Calculated properties

- bare RuAl(110) surface, ordered monolayer of the thiol C6HF5S (R-SH → RS* + ½ H2, R = pentafluorophenyl), molecular coverage 3.19 nm⁻², 2 per periodic cell: r2SCAN+rVV10 on rev-vdW-DF2 geometries (remark: not checked against measurements; r2SCAN+rVV10's magnetism here may be an artefact) SAM formation energy per molecule vs the unfunctionalized surface and gas-phase precursor (negative if exothermic) -2.46 eV, bare-surface work function Φ0 4.82 eV
- WC (tungsten carbide) (space group P-6m2), Au diffusion via vacancies, occupying the C lattice site, associated with a missing C atom: r²SCAN (remark: this method missed its lab check; an upper bound) Ea for diffusion at constant cv 3.30 eV
- bare α-Al2O3(0001), reaction WCl5 → WCl4* + Cl* (dissociative adsorption), 1.37 nm² supercell: r2SCAN+rVV10 (remark: charges from the smooth valence density) effective Bader charge at the TS geometry of the O atom taking part in the reaction -1.48 e, effective Bader charge at the TS geometry of the Al atom taking part in the reaction 2.46 e, effective Bader charge at the TS geometry of the W atom taking part in the reaction 2.38 e, effective Bader charge at the TS geometry of the Cl atom taking part in the reaction -0.76 e
- Ti3SiC2 (space group P63/mmc), K on Ti's site, the lowest of the inequivalent sites: PBEsol on r2SCAN geometries (remark: not checked against measurements) solution energy of K relative to bulk K and bulk Ti 6.40 eV
- 4H-silicon carbide, missing C atom next to vanadium replacing Si, on the hexagonal C and hexagonal Si sites, net moment 1 μB at charge 0 and 0 μB at charge -1: HSE06 + one-dimensional multiphonon theory (remark: the spin is unsure; a lower electronic state was found; the carrier changes its orbital on the way; such values missed their lab check badly, and real capture can be far faster) electron trapping cross-section at 300 K, direct multiphonon mechanism, trap charge 0 before capture 1.2e-19 cm², electron trapping cross-section at 150 K, direct multiphonon mechanism, trap charge 0 before capture 5.2e-20 cm², electron trapping cross-section at 450 K, direct multiphonon mechanism, trap charge 0 before capture 2.8e-19 cm², electron trapping coefficient at 300 K via direct multiphonon emission, trap charge state 0 prior to capture 2.3e-12 cm³/s, Ea of the electron capture cross section around 300 K, defect initially in charge state 0 0.05 eV
- perovskite BaTiO3 with 1 La for Ba and 1 Sc for Ti in 8 formula units, one quasi-random cell, stress-free, space group R3m, pseudocubic axes a ≤ b ≤ c: DFT-LDA (remark: not checked against measurements) lattice parameter a 3.954 Å, b-axis lattice constant 3.954 Å, unit-cell dimension c 3.954 Å, unit-cell volume per formula unit (V/Z) 61.82 Å3, mean octahedron–anion–octahedron bond angle 173.6 deg, largest absolute difference between a cell angle and 90° 0.1 deg
- surface reaction MoO₂Cl₂* + Si* ⟶ MoO₂Cl* + SiCl* over Si-terminated Mo₃Si(110) with 8.9 nm⁻² of preadsorbed Si, surface cell area 1.35 nm²: rev-vdW-DF2 (remark: this method missed its lab check on clean surfaces' barriers; the surface itself rearranges; the layer rearranges into a higher form than its reference, and a lower one may exist; a lower path, on which other bonds change too, may exist; further bonds break past the saddle) ΔΔE_TS (covered − clean, each vs. gas phase) 0.72 eV
- fluorinated wurtzite ZnO(10-10) with 11.9 F per nm², F atom (bonded to 2 Zn of the surface; one of 3 alike) of reacted NF3 (split into NO (with O from the slab, with no bond to the surface) and 3 × F (on Zn)), θ = 0.75 nm⁻²: PBEsol ΔSCF on r2SCAN+rVV10 geometries (remark: its lab check passed, but had no case like this; the surface is metastable, as it has a lower form; other products may be lower) binding energy Eb of the fluorine 1s level with respect to the vacuum level of the surface without adsorbates (calibrated to one measured line) 691.18 eV